Task: estimate the B2GP-PLYP-D3(BJ)//ωB97X-D3(BJ) result for the gas-phase dissociative ionization e⁻ + Cu(acac)(CNMe) → Cu(acac) + CNMe⁺ + 2 e⁻ (CNMe: methyl isocyanide, acac: acetylacetonato) (remark: not checked against measurements).
Answer: thermochemical threshold Eth(0 K) 13.20 eV

Task: estimate the rev-vdW-DF2 on r2SCAN+rVV10 geometries result for Cr single atom on pristine 1H-phase MoSe2 monolayer, free-standing (remark: the same calculation in r2SCAN+rVV10 missed its lab check).
Answer: E_sheet + E_free atom − E_sheet+atom at the most stable site 1.14 eV and energy of the transition state for crossing the sheet, with the free atom as zero 0.00 eV

Q: What does ωB97M-V//ωB97X-D3(BJ) give for gaseous NHBr (name: bromohydridonitrogen)?
A: The contribution of bromine 4p atomic orbitals to the molecular orbital holding the excess electron in the dissociated anion is 94 %, the contribution of nitrogen 2p atomic orbitals to the molecular orbital holding the excess electron in the dissociated anion is 5 % and the rms radius of the added electron's orbital after fragmentation of the anion is 1.5 angstrom.

Task: estimate the transition-state theory on r2SCAN+rVV10 result for Mo(CO)6 adsorbed on a full inhibitor layer of butanoic acid (bound by nPrCOOH + OH* → C4H7O2* + H2O; 4.5 per nm²) on amorphous Al2O3 with 7.2 OH per 100 Å² of surface (1.11 nm² cell) (remark: not checked against measurements; one patch of a glass that a learned potential made; the slab has a lower form; with estimated vibrations).
Answer: Arrhenius activation energy for molecular desorption (250 °C) 0.39 eV, log10 of the attempt frequency for molecular desorption in s⁻¹ at 250 °C 16.4, common logarithm of k_des in s⁻¹ for the molecularly adsorbed species leaving intact at 150 °C 11.7 and common logarithm of k_des in s⁻¹ for the molecularly adsorbed species leaving intact at 250 °C 12.7